With r²SCAN+U, we obtain for NaFePtO4 in Pmc2_1, No. 26 a bulk modulus B of 157 GPa.
Calculations on Sr4Bi3I in Pm-3m, No. 221 with r²SCAN+rVV10 yield a heat of formation of -1.13 eV/atom.
Calculations on KVS2 in R-3m, No. 166 with r2SCAN yield a heat of formation of -1.32 eV/atom.
Calculations on TaOBr3 in P4_2/mnm, No. 136 with r²SCAN+rVV10 yield a crystal density of 5.63 g/cc, an E_hull (compound itself excluded from the hull) of -8 meV atom⁻¹ and an E_coh of 4.78 eV/atom.
With Boltzmann equation in r²SCAN+rVV10, we obtain for K2InGaSn4 in P212121 a ratio of coherence conductivity κ_c to total lattice thermal conductivity κ_L at 300 K (BTE with the r2SCAN functional) of 16.65 %, a κ_L,max/κ_L,min at 300 K (r2SCAN, BTE) of 1.15, a worst-direction phonon thermal conductivity k_ph at 300 K (Boltzmann transport, r2SCAN) of 1.03 W/mK, a mean phonon Γ/ω at 300 K (r2SCAN BTE) of 2.62 % and an average lattice thermal conductivity at 300 K from the Boltzmann transport equation with r2SCAN of 1.10 W/mK.
With r2SCAN, we obtain for CsRbGa2TaO5(AsO4) in P2_1, No. 4 a heat of formation of -2.21 eV/atom.
With r²SCAN+rVV10, we obtain for Al2SeS2 in P3m1, No. 156 a net spin moment of 0.00 μB/atom.
With r2SCAN, we obtain for ZnGa in I4_1md, No. 109 a G-modulus of 17 GPa and a modulus of elasticity in tension of 48 GPa.
Calculations on Hf3V in P6_3/mmc, No. 194 with PBEsol yield a heat of formation of 0.18 eV/atom.
Calculations on Sc2B2C in R-3m, No. 166 with r2SCAN yield a heat of formation of -0.68 eV/atom.
Calculations on TiMoN2 in R-3m, No. 166 with r2SCAN yield a G-modulus of 154 GPa and a modulus of elasticity in tension of 399 GPa.
Calculations on NdRhSe in P6_3/mmc, No. 194 with r2SCAN yield a G-modulus of 33 GPa and a modulus of elasticity in tension of 91 GPa.
With r2SCAN, we obtain for BaMgAsH in P4/nmm, No. 129 a volume of 23.2 Å^3/atom.
Calculations on Hf4N5 in I4/m with r2SCAN yield a net spin moment of 0.00 μB/atom.
Calculations on Mg11CdO12 in P4/mmm, No. 123 with HSE06 yield a net spin moment of 0.00 μB/atom.
Calculations on Sr4BeSi3B2O14 in P1, No. 1 with G₀W₀@r²SCAN (with r²SCAN's spin-orbit coupling added) yield a theoretical smallest direct gap from G0W0 with spin-orbit coupling of 8.02 eV and a theoretical minimum direct gap minus fundamental gap from G0W0 with spin-orbit coupling of 0.21 eV.
Calculations on the (310) surface of Ca4MgS5 in I4/m with r2SCAN yield an E_surf of 0.50 J m⁻².
With r²SCAN+rVV10, we obtain for LiSrB2 in P4/mmm, No. 123 a heat of formation of -0.25 eV/atom.
Calculations on the (01-12) facet of Tl2MgNiAl14F48 in R3m, No. 160 with r2SCAN yield an E_surf of 0.82 J m⁻².
With r2SCAN, we obtain for the (041) facet of V3N in C222_1, No. 20 a workfunction of 3.56 eV.
Calculations on La8(N3)N4F11 in C2/m, No. 12 with r²SCANh yield a theoretical smallest direct band-gap energy E_g,dir of 3.20 eV, a theoretical E_g^SOC of 3.19 eV, a crystal density of 5.45 g/cc and an E_hull (compound itself excluded from the hull) of 61 meV atom⁻¹.
Calculations on GeSi2O6 in P3_2, No. 145 with r2SCAN yield a high-frequency dielectric constant ε_∞ of 2.55, a lowest optical phonon frequency at Γ of 88 cm⁻¹ and a maximum zone-center phonon frequency with LO-TO splitting of 1188 cm⁻¹.
Calculations on Mg3P2 in P-3m1, No. 164 with r2SCAN yield a theoretical E_P at the smallest direct gap of 4.16 eV.
With G₀W₀@r²SCAN (with r²SCAN's spin-orbit coupling added), we obtain for CsKI2 in R-3m a theoretical smallest direct gap from G0W0 with spin-orbit coupling of 6.12 eV and a theoretical minimum direct gap minus fundamental gap from G0W0 with spin-orbit coupling of 0.00 eV.